We ran binary-encounter-Bethe (BEB) theory on Hartree-Fock orbitals with an ωB97M-V threshold on gaseous BMe(OMe)2 (name: dimethoxy(methyl)borane) (remark: not checked against measurements) and found that its total cross section for ionization by electron impact at 100 eV is 12.7 Å², its total cross section for ionization by electron impact at 200 eV is 10.4 Å², its total cross section for ionization by electron impact at 500 eV is 6.30 Å² and its total cross section for ionization by electron impact at 1000 eV is 3.86 Å². We ran binary-encounter-Bethe (BEB) theory on Hartree-Fock orbitals with an ωB97M-V threshold on gaseous Cu(O2CH)2 (name: bis(formato)copper) (remark: not checked against measurements; its ionization threshold is unsure; Hartree-Fock's electronic state may differ from DFT's) and found that its total cross section for ionization by electron impact at 100 eV is 11.1 Å², its total cross section for ionization by electron impact at 200 eV is 10.0 Å², its total cross section for ionization by electron impact at 500 eV is 6.60 Å² and its total cross section for ionization by electron impact at 1000 eV is 4.23 Å².